{"compound": "Li2CO3·H2O", "space_group": "P2_1/c", "system": "(100) surface plane", "method": "r²SCAN+rVV10", "semilocal ionisation energy [eV]": 4.05, "semilocal electron affinity [eV]": -2.04}